Simulation summary

P incorporated on the Si sublattice (P_Si) (site 1 of 15) in GeSi₁₅ [P3m1, trigonal] (substituted fraction x = 1/45) was studied in DFT-LDA (remark: doubtful: it includes the strain energy of another functional's geometry), where its substitution energy equals 0.20 eV.
Cd substituting for Al in In2AlSb3 [P3m1] (1 in 4) was studied in DFT (PBE), where its substitution energy equals 0.44 eV.
Within DFT (PBE), O incorporated on the N sublattice (O_N) in CdN₂Zr [R3̄m, rhombohedral] (substituted fraction x = 1/14) (remark: doubtful: it includes the strain energy of another functional's geometry) is found to have a substitution energy of -2.14 eV.
Within DFT (r2SCAN), In incorporated on the Al sublattice (In_Al) in AlGa₃O₆ [R3, rhombohedral] (substituted fraction x = 1/4) (remark: doubtful: it includes the strain energy of another functional's geometry) is found to have a substitution energy of 4.52 eV.
Sn incorporated on the Ti sublattice (Sn_Ti) (site 2 of 2) in N₅Ti₄Zr [C2/m, monoclinic] (substituted fraction x = 1/12) was studied in DFT (r2SCAN), where its substitution energy equals 6.57 eV.
Sb incorporated on the Sn sublattice (Sb_Sn) (site 1 of 2) in CdO₆Sn₂Zn [R3, rhombohedral] (substituted fraction x = 1/8) was studied in PET-MAD-S 1.6 (machine-learned potential), where its substitution energy equals 0.74 eV.
I incorporated on the S sublattice (I_S) in Ge₂SSe [Pmn2₁, orthorhombic] (substituted fraction x = 1/8) was studied in DFT-LDA (remark: doubtful: it relaxed to a cell whose proportions differ from the given one's by over 8%), where its substitution energy equals 0.49 eV.
O incorporated on the N sublattice (O_N) (site 1 of 5) in AlN₅Sc₃Y [R3m, rhombohedral] (substituted fraction x = 1/15) was studied in DFT (PBE) (remark: doubtful), where its substitution energy equals -3.12 eV.
Sc substituting for Hf (site 2 of 2) in Hf4TiC5 [C2/m] (1 in 12) was studied in MACE-MPA-0 (machine-learned potential), where its substitution energy equals 1.14 eV.
Within PET-OMat-S (machine-learned potential), Sb incorporated on the Pt sublattice (Sb_Pt) in Cs₂H₆Pt [Fm3̄m, cubic] (substituted fraction x = 1/4) is found to have a substitution energy of 4.61 eV.
Cd substituting for Hg (site 3 of 6) in Hg2SSe [P3m1] (1 in 18) was studied in MACE-MPA-0 (machine-learned potential), where its substitution energy equals -0.98 eV.
Within DFT-LDA, Sn incorporated on the Ti sublattice (Sn_Ti) in MoS₂Te₂Ti [P3m1, trigonal] (substituted fraction x = 1/4) (remark: doubtful: it includes the strain energy of another functional's geometry) is found to have a substitution energy of 3.57 eV.
Within DFT (PBEsol), Zr substituting for Nb in Nb2CP [P63/mmc] (1 in 16) is found to have a substitution energy of -0.69 eV.
Within DFT (PBEsol), Ga substituting for Si in WSiC2 [P63mc] (1 in 8) is found to have a substitution energy of 1.21 eV.
Within DFT-LDA, Si incorporated on the Al sublattice (Si_Al) (site 1 of 3) in Al₆Zn [R3̄m, rhombohedral] (substituted fraction x = 1/24) (remark: doubtful: it includes the strain energy of another functional's geometry) is found to have a substitution energy of 0.50 eV.
Cl incorporated on the S sublattice (Cl_S) in PtSSe [P3̄m1, trigonal] (substituted fraction x = 1/8) was studied in MACE-MPA-0 (machine-learned potential) (remark: doubtful: it includes the strain energy of another functional's geometry), where its substitution energy equals 0.05 eV.
Within PET-OMat-S (machine-learned potential), Al substituting for Co in fluorite-type CoSi2 [Fm-3m] (1 in 8) is found to have a substitution energy of 2.57 eV.
Within DFT (r2SCAN), Ag incorporated on the Pd sublattice (Ag_Pd) in Br₆CaPd [R3̄, rhombohedral] (substituted fraction x = 1/4) (remark: doubtful: it includes the strain energy of another functional's geometry) is found to have a substitution energy of 1.70 eV.
Br incorporated on the Se sublattice (Br_Se) (site 7 of 7) in Nb₂SSe₇W₂ [Pm, monoclinic] (substituted fraction x = 1/14) was studied in SevenNet-0 (machine-learned potential) (remark: doubtful: it includes the strain energy of another functional's geometry), where its substitution energy equals -0.08 eV.
Sb incorporated on the Co sublattice (Sb_Co) in cobalt(II) selenide [P3̄m1, trigonal] (substituted fraction x = 1/18) was studied in DFT (PBEsol), where its substitution energy equals 2.74 eV.
Ba incorporated on the Cs sublattice (Ba_Cs) in tetragonal cesium bifluoride (substituted fraction x = 1/8) was studied in DFT (PBE), where its substitution energy equals 0.73 eV.
Within DFT-LDA, Te substituting for As in GaAlNAs [R3m] (1 in 7) is found to have a substitution energy of 0.76 eV.
Mn substituting for Ti (site 2 of 2) in Ti3TaSi8 [C222] (1 in 6) was studied in DFT (r2SCAN) (remark: doubtful: it includes the strain energy of another functional's geometry), where its substitution energy equals 1.63 eV.
Lu substituting for Y in La3Y [P63/mmc] (1 in 6) was studied in SevenNet-0 (machine-learned potential), where its substitution energy equals 0.04 eV.